{"compound": "HNMe2 adsorbed on bare Ru(10-10)", "system": "coverage 1.09 per nm², intact", "method": "r²SCAN+rVV10", "shortest N-Ru bond length between adsorbate and surface [Å]": 2.18, "largest change in C–N bond distance upon adsorption [Å]": 0.021}